| Crystal | Symmetry | Case | Functional | Result |
|---|---|---|---|---|
| Zr2TiNbN4(11-20) slab | P-6m2 | 4.6 Å thick layer | r²SCAN+rVV10 | electronic DOS in a window of about ±0.2 eV centered on the Fermi energy 0.717 states/eV per atom |
| Na2LaBiTe4 | P2/m | Sr substituting for La, 1 in 4 | GGA-PBEsol | ΔE_sub 1.34 eV |
| Ni2CuAl2 | R3m | neutral Cu vacancy, 35-atom cell | r²SCAN | mean outward NN displacement Δr around the defect -0.005 angstrom; maximum change in position of a host atom 0.026 angstrom |
| BaAgPdZn2 | F222 | - | HISS | volume per atom 22.8 A^3/atom |